| formula | symmetry | case | method | formation energy of the defect with the Fermi level at mid-gap, under growth conditions that favour it [eV] | formation energy of the interstitial with the Fermi level at midgap, referenced to the pure element [eV] |
|---|---|---|---|---|---|
| monoclinic Cu₆Zn₃Sn₃Se₄S₈ | Cm, No. 8 | Pᵢ defect | the study of a defect (r2SCAN, against HSE06's band edges) | 2.69 | 2.56 |